Calculated properties

Formula	Symmetry	Theory	Result
Li4GeO4	No. 63	r²SCAN	calculated least direct gap 5.04 eV
Cd2ZnO3	Imm2	HSE	calculated least direct gap 1.26 eV; calculated band gap with spin-orbit coupling 1.25 eV; calculated least direct gap with spin-orbit coupling 1.25 eV